First-principles data

## one extra H2O molecule (intact or dissociated into two OH groups) in amorphous In-Ga-Zn-O (In:Ga:Zn = 2:1:2), at a site beside a void where it rests at charge 0 as two hydroxyls, with O bonded to Zn at 1.90 Å, In at 2.18 Å, and O bonded to Zn at 2.06 Å, Zn at 2.16 Å, Zn at 2.22 Å, Fermi level at the conduction band minimum, against water vapour
DD-PBE0 results
remark: a learned potential made the glass; not checked against measurements, and a related check on crystals missed; without dispersion; one site in one model; includes a lasting rearrangement of the glass
ΔE$_{f}$ (charge 0): -0.52 eV

## pre-reaction complex of the gas-phase oxidative addition RhCl(CO)$_{2}$ + CH$_{4}$ → RhH(CH$_{3}$)Cl(CO)$_{2}$, calculated as a singlet
r2SCAN-D4//ωB97X-D3(BJ) results
remark: not checked against measurements
ΔH(298 K) relative to separated reactants: -41.3 kJ mol⁻¹

## a-In-Ga-O (cation ratio In:Ga = 1:1), O atom (bonded to 1 In and 2 Ga; 3.63 Å from the defect) at interstitial H (charge -1; as H on metal; nearest metals In at 1.8 Å, Ga at 2.7 Å, In at 2.8 Å, Ga at 2.9 Å and Ga at 3.1 Å)
LAK on r2SCAN geometries results
remark: such values missed their lab check; a learned potential made the glass; usually not the lowest form at this charge
nuclear quadrupole coupling constant C_Q of ¹⁷O: 4.83 MHz

## cation–anion codoped Pca2₁ ZrO$_{2}$ (Y on 6.25% of cation sites, F on 3.12% of anion sites), fully relaxed, one Zr$_{30}$Y$_{2}$O$_{62}$F$_{2}$ SQS, uniform shift-across (SA) switching path through Pbcm, O passing through the cation planes
DFT-PBEsol results
remark: the same calculation in r2SCAN+rVV10 missed its lab check; real films switch at far lower fields
intrinsic coercive field from max. dE/dP along the path, forward switching: 14.3 MV/cm
theoretical intrinsic coercivity from the steepest slope of the polarization-reversal path, backward: 14.3 MV/cm

## gaseous Co(SiH3)(CO), name: carbonyl(silyl)cobalt
ωB97M-V//ωB97X-D3(BJ) results
remark: not checked against measurements; spin-contaminated
vertical ionization energy: 8.64 eV
adiabatic ionization energy (AIE): 7.52 eV
EA (vertical): 1.02 eV

## V_O in amorphous In-Ga-O (In:Ga = 1:5 at. ratio), model 5 (180 atoms/cell), Fermi level at E$_{C}$, reservoir ½O$_{2}$
DFT-HSE06 results
remark: a learned potential made the glass; not checked against measurements
E$_{f}$ + E$_{m}$ (lowest formation energy, long-range migration barrier), q = +2: 4.53 eV

## AlN (space group #186), slip by 1/3[-12-10] on the (10-10) plane, slip plane between atomic planes 1.79 Å apart, p = 2×10²⁰ cm⁻³
PBEsol on r2SCAN geometries results
remark: not checked against measurements
γ$_{usf}$ with in-plane atomic positions held fixed and relaxation along the plane normal: 2458 mJ/m²

## reaction Ir(acac)(CO)2* → Ir(acac)(CO)* + CO* on Ir(111) precovered with 6.2 CH3 per nm², 1.61 nm² cell, acac: acetylacetonate
harmonic transition-state theory on RPBE//rev-vdW-DF2 results
remark: may be too fast, as any rise to the separated fragments isn't counted; the reactant is unbound in this method, so this means little
log10 of the forward rate coefficient in s⁻¹ at 200 °C: 9.3
log10 of the forward rate coefficient in s⁻¹ at 300 °C: 10.0
log10 of the forward rate coefficient in s⁻¹ at 400 °C: 10.4

## formation of SiI* and an adsorbed chlorine atom from SiClI* on silicon-terminated C49-type TiSi$_{2}$(021) (Miller indices for a < c < b)
harmonic transition-state theory on rev-vdW-DF2 results
remark: this method missed its lab check on barriers; the saddle has no imaginary mode on a rigid slab; the surface itself rearranges
log10 of the forward rate coefficient in s⁻¹ at 200 °C: 10.2
log10 of the forward rate coefficient in s⁻¹ at 300 °C: 10.6
log10 of the forward rate coefficient in s⁻¹ at 400 °C: 10.8
log10 of the reverse reaction rate per site in s⁻¹ at unit coverages and 300 °C: 4.3

## gas-phase addition reaction of WOCl$_{4}$ with N$_{2}$H$_{4}$ giving W(NH$_{2}$NH)(OH)Cl$_{4}$
ωB97X-D3(BJ) results
q$_{Hirshfeld}$(W) in the first reactant: 0.69 e
length of the reacting H–N bond in the second reactant: 1.02 Å
MBO of the reacting H–N bond in reactant 2: 0.99

## diamond cubic Si (space group #227), Au$_\text{Si}$–S$_\text{Si}$, charge -1, atom: Si with 3 Si at 2.32 to 2.34 Å and 1 Au at 2.34 Å, 2.3 Å from the defect
HSE06 ΔSCF on r2SCAN geometries results
remark: such values missed their lab check; one k-point can split like atoms by about 0.3 eV; the frozen core may make Si's shifts 10 to 20% too large
Si 2p core-level binding energy shift from the defect-free crystal: -1.09 eV

## c-Ge (Fd-3m) at a substitutional B doping level of 6.8×10²⁰ cm⁻³ (atomic fraction 1.56%), neutral dopants arranged periodically, fixed undoped r2SCAN cell, without spin-orbit interaction, E$_{c}$ evaluated at L
HSE06 on r2SCAN geometries results
remark: not checked against measurements
Fermi level penetration into the valence band (rigid bands of the pure host, same hole density): 0.322 eV
density of states at the Fermi energy for a rigid-band model of the pristine host with equal hole density: 3.4e+21 per eV per cm³

## substitutional Ag at a top-layer Si site of the Si-terminated TaSi$_{2}$(10-12) surface
rev-vdW-DF2 results
height h of Ag above the top atoms of the bare surface: 0.57 Å
Ag offset from the lattice site: 0.60 Å
nearest-neighbor Ag–Ta distance: 2.83 Å
nearest-neighbor Ag–Si distance: 2.95 Å
net Bader charge of Ag: -0.31 e
maximum relaxation distance of any host atom: 0.07 Å

## phenol adsorbed on bare Mo(110), intact molecule, surface coverage 0.89 nm^-2
rev-vdW-DF2 results
remark: the same calculation in r2SCAN+rVV10 missed its lab check
ΔE$_{ads}$ (negative means binding): -2.69 eV

## (2×1)-reconstructed Ge(100) surface with each dimer atom capped by a single H, band of the bend of GeH bonded to three Ge (16 modes per cell), cell covering 1.3 square nanometres
r2SCAN+rVV10 results
harmonic wavenumber of the lowest mode in the band: 538 1/cm
upper end of the band's harmonic frequency range: 566 1/cm

## amorphous InGaZnO4 of low density (5.24 g/cm³), Zn atom (bonded to 4 O; 3.86 Å from the defect) at an O vacancy holding one H (charge -1; as H on metal; the missing O was bonded to 1 In, 1 Ga and 1 Zn; nearest metals In at 1.5 Å, Ga at 1.7 Å, Zn at 1.9 Å, Zn at 3.4 Å and Zn at 3.4 Å)
HSE06 on r2SCAN geometries results
remark: such values missed their lab check; a learned potential made the glass; metals trap two of the electrons, and in HSE06 such forms are almost never as stable as charge +1
⁶⁷Zn quadrupolar coupling constant C_Q: -23.3 MHz

## amorphous 1:3:6 indium-gallium-zinc oxide, Ga atom (bonded to 5 O at 1.80 to 2.34 Å), non-defective cell, melt-quench realization 1
r2SCAN with semicore states results
remark: such values missed their lab check; a learned potential made the glass
⁷¹Ga quadrupolar coupling constant C_Q: 25.1 MHz

## antipolar orthorhombic (Pbca) Hf0.5Zr0.5O2 with Ti on 12.5% of the cation sites, stress-free, one quasi-random Hf14Zr14Ti4O64 cell
DFT-PBEsol results
remark: not checked against measurements
shortest pseudocubic lattice parameter: 4.966 Å
intermediate pseudocubic lattice parameter: 5.028 Å
longest pseudocubic lattice parameter: 5.199 Å

## m-HfO$_{2}$, V$_\text{O}$–V$_\text{O}$, charge +1, spin 1/2, on the O site with 4 Hf at a mean 2.20 Å and the O site with 3 Hf at a mean 2.08 Å, about C1 symmetry, nucleus: Hf with 5 O at 2.02 to 2.16 Å, 4.06 Å from the atom with the most spin
PBEsol on HSE06 geometries results
atomic spin population (Voronoi partitioning): 0.151 electrons

## α-cristobalite SiO$_{2}$(101) with single silanols (one OH per surface Si) at 4.9 per nm², reaction O-ZrCl3* + H2O → O-ZrCl2(OH)* + HCl (co-reactant's ligand exchange; following O-H* + ZrCl4 → O-ZrCl3* + HCl; the grafted Zr is bonded to one O and one OH of the surface), cell cross-section 1.63 nm² parallel to the surface
r2SCAN+rVV10 results
transition-state interatomic distance of the H–Cl bond made in the reaction: 1.30 Å
transition-state interatomic distance of the Zr–O bond made in the reaction: 1.95 Å
R(O-H) in the transition-state geometry, bond broken: 2.02 Å
R(Zr-Cl) in the transition-state geometry, bond broken: 3.02 Å
lower bound on ν$_{imag}$ at the transition state: 91 1/cm

## gas-phase reaction SiHMe(OEt)2 + NH3 → SiH(NH2)(OEt)2 + CH4
PBE0-D3(BJ) results
remark: not checked against measurements; the barrier from the reactants' complex may be much higher
ΔH^‡ at 298 K for one step, referenced to isolated reactants: 181.1 kJ mol⁻¹
single-step activation entropy from isolated reactants at T = 298 K, p = 1 bar: -172 J/(mol K)

## Cl impurity at the Sigma 11 (332) symmetric tilt boundary about [1-10] in fcc Cu, substitutional at a Cu site 0.6 Å from the GB plane, one solute per 1.20 nm²
DFT-r2SCAN results
remark: this method missed its lab check
segregation energy relative to a substitutional site in bulk Cu (negative = favorable segregation): -0.64 eV

## zinc blende GaN with Ca on 4.17% of the cation sites and Nb on 2.08% of the cation sites, stress-free, one quasi-random Ga45Ca2NbN48 cell
r2SCAN+rVV10 results
remark: not checked against measurements
energy difference from the wurtzite phase, E − E$_{wurtzite}$: 31.1 meV per formula unit

## wurtzite AlN with Zn on 4.17% of the cation sites and Si on 4.17% of the cation sites, stress-free, one quasi-random Al44Zn2Si2N48 cell, single domain
r2SCAN+rVV10 results
remark: not checked against measurements
stress-form piezoelectric constant (e33): 1.45 C/m2
stress-form piezoelectric constant (e31): -0.58 C/m2
stress-form piezoelectric constant (e15): -0.31 C/m2
effective piezoelectric stress coefficient e$_{31}$,f of a clamped film: -0.99 C/m2

## B2 ScRu (space group #221), structure optimized with r2SCAN
r2SCAN + spin-orbit coupling results
ρ₀λ figure of merit in the constant-mean-free-path approximation: 6.62 ×10⁻¹⁶ Ω m²

## gaseous Mg(iPr-amd)2, iPr-amd: N,N'-diisopropylacetamidinato
PBE0-D3(BJ) results
r(Mg-N) between the central atom and the ligand: 2.048 Å
intrinsic atomic orbital charge on the central Mg: 1.56 e
Q$_{Bader}$ of the central Mg: 1.72 e

## formation of PH$_{3}$ and GaFCl$_{2}$(H$_{2}$O) from HF and GaCl$_{2}$(PH$_{2}$)(H$_{2}$O) in aqueous solution, undissociated species, c = 1 mol/L, pure H2O as implicit solvent only
r2SCAN-D4/SMD//B3LYP-D4 results
remark: checked against only a few measurements; the continuum hydrates HF too weakly
Gibbs free energy of reaction at 25 °C: -46.9 kJ mol⁻¹

## polar o-phase (Pca21) ZrO$_{2}$ (010) film with 6 layers of metal ions and vacuum on both sides, polarization axis c, lattice free to relax in plane, areas based on the as-cleaved geometry, adsorbate-free
HSE06 on r2SCAN+rVV10 geometries results
remark: not checked against measurements
γ$_{surf}$ (mean of both faces): 1.72 J/m2
energy with respect to the bulk monoclinic (P21/c) phase: 543.6 meV per cation
polymorph energy of the bulk from which the slab was cut, measured from the monoclinic (P21/c) bulk: 62.7 meV per cation
unsigned vacuum potential jump ΔV$_{vac}$ between opposite faces: 0.00 eV

## SiC (space group #216), Te_Si at the ISF on the (111) plane, q = 0, with respect to the same defect in the bulk
PBEsol on rescaled r2SCAN geometries (VASP) results
remark: not checked against measurements; the charge may not stay on the guest; a lower structure may be missing
E$_{site}$ at d = 0.3 Å from the fault center (cation-face side, hexagonal layer): 0.674 eV
site energy E$_{site}$ in hexagonal (ABA) stacking at a distance of 2.2 Å from the central plane of the fault in the anion-face direction: 0.656 eV
site energy at 4.7 Å from the fault center toward the anion face (cubic stacking): 0.300 eV

## an As vacancy near the interface of Al2O3 on cation-terminated In0.5Ga0.5As(001), 4.8 Å into the In0.5Ga0.5As from interface 2, the lower cation-terminated (001) face of In0.5Ga0.5As against Al2O3, at a site bonded to 2 Ga + 2 In, Fermi level at the VBM of In0.5Ga0.5As, against grey As
DFT-r2SCAN results
remark: one site in one model; includes a wider rearrangement of the stack; not checked against measurements
ΔE$_{f}$, charge state -2: 4.11 eV

## unimolecular decomposition of PbH⁻ to Pb and H⁻ in vacuum
ωB97M-V//ωB97X-D3(BJ) results
remark: not checked against measurements; an atom's spin-orbit lowering may be too small
energy change on dissociation at 0 K: 2.00 eV

## Pd (space group #225), bound vacancy–chlorine pair, Cl adjacent to 12 Pd
DFT-r2SCAN results
remark: run without spin, though r2SCAN would give the crystal moments
smallest ħω of the three localized Cl modes in a rigid host lattice: 11 meV
energy quantum of the second-highest of the three localised chlorine vibrations with the host held fixed: 12 meV
vibrational quantum hν of Cl in a rigid host (stiffest of three modes): 20 meV